Calculated properties

When hexagonal RaPdTl [#189] is calculated with linear response in PBEsol, the electron-phonon coupling strength is 0.63.
When hexagonal SrAuSb [#187] is calculated with linear response in PBEsol, the electron-phonon coupling strength is 0.26.
We ran linear response in PBEsol on hexagonal SrHg$_{3}$ [#194] and found that its electron-phonon coupling strength is 1.04.
When tetragonal Sc$_{2}$Rh$_{4}$PbBi [#123] is calculated with linear response in PBEsol, the electron-phonon coupling strength is 0.32.